Task: estimate the GW (G0W0 from r2SCAN) result for SrZnF4 (space group I41/a).
Answer: calculated smallest direct band-gap energy Eg,dir 9.80 eV, quasiparticle renormalization factor Z at the VBM 0.81, Z(CBM) 0.88, calculated band gap with SOC 9.79 eV and calculated direct band gap with SOC 9.79 eV

Q: What does hybrid DFT (HSE06) give for Ge(SH)2S (space group Imm2)?
A: The calculated smallest direct band-gap energy Eg,dir is 2.42 eV and the calculated band gap with SOC is 2.32 eV.

Task: estimate the hybrid DFT (HSE06) result for the lithium neptunium sulfide LiNpS2 (space group I4_1/amd, No. 141).
Answer: calculated smallest direct band-gap energy Eg,dir 0.98 eV

Task: estimate the hybrid DFT (HSE06) result for Rb2Ga2As2O7 (space group P-3m1, No. 164).
Answer: calculated smallest direct band-gap energy Eg,dir 5.59 eV and calculated band gap with SOC 5.54 eV

Task: estimate the GW (G0W0 from r2SCAN) result for LaAg(CO3)2 (space group C2/c, No. 15).
Answer: calculated smallest direct band-gap energy Eg,dir 6.03 eV, quasiparticle renormalization factor Z at the VBM 0.79, Z(CBM) 0.84, calculated band gap with SOC 5.97 eV and calculated direct band gap with SOC 6.00 eV

Task: estimate the hybrid DFT (HSE06) result for CaSi(PO4)2 (space group P-3, No. 147).
Answer: calculated smallest direct band-gap energy Eg,dir 8.30 eV and calculated band gap with SOC 7.89 eV

Q: What does hybrid DFT (HSE06) give for C8H18N4O6 (space group P21/c)?
A: The calculated smallest direct band-gap energy Eg,dir is 4.57 eV and the calculated band gap with SOC is 4.57 eV.

Q: What does hybrid DFT (HSE06) give for C22H42N4NiO6 (space group P-1, No. 2)?
A: The calculated smallest direct band-gap energy Eg,dir is 5.11 eV.

Task: estimate the r2SCAN+rVV10 result for C6HCl4NO2 (space group P-1, No. 2).
Answer: calculated smallest direct band-gap energy Eg,dir 2.39 eV

Task: estimate the DFT (r2SCAN) result for Li2CdGeF8 (space group Cmmm, No. 65).
Answer: calculated smallest direct band-gap energy Eg,dir 5.77 eV

Q: What does hybrid DFT (HSE06) give for BSeF (space group P2_1/m, No. 11)?
A: The calculated smallest direct band-gap energy Eg,dir is 3.15 eV and the calculated band gap with SOC is 2.96 eV.

Task: estimate the hybrid DFT (HSE06) result for Cs2BaP4O12 (space group I-4, No. 82).
Answer: calculated smallest direct band-gap energy Eg,dir 7.45 eV and calculated band gap with SOC 7.40 eV

Task: estimate the hybrid DFT (HSE06) result for the cesium platinum iodide Cs2PtI4 (space group I4/mmm, No. 139).
Answer: calculated smallest direct band-gap energy Eg,dir 2.62 eV, calculated band gap with SOC 2.35 eV and calculated direct band gap with SOC 2.35 eV

Q: What does hybrid DFT (HSE06) give for the thallium silver vanadium chloride TlAg2VCl6 (space group P1, No. 1)?
A: The calculated smallest direct band-gap energy Eg,dir is 2.34 eV and the calculated band gap with SOC is 2.17 eV.

Task: estimate the hybrid DFT (HSE06) result for the potassium sodium cerium oxide K3NaCe2O6 (space group C2/m, No. 12).
Answer: calculated smallest direct band-gap energy Eg,dir 4.39 eV and calculated band gap with SOC 4.25 eV

Q: What does hybrid DFT (HSE06) give for KNiVO4·H2O (space group Pmn2_1, No. 31)?
A: The calculated smallest direct band-gap energy Eg,dir is 4.69 eV.